Calculations on In4P3Sb (Pmm2) with SCAN (remark: doubtful: it includes the strain energy of another functional's geometry) yield an energy of formation of -0.3 eV/atom.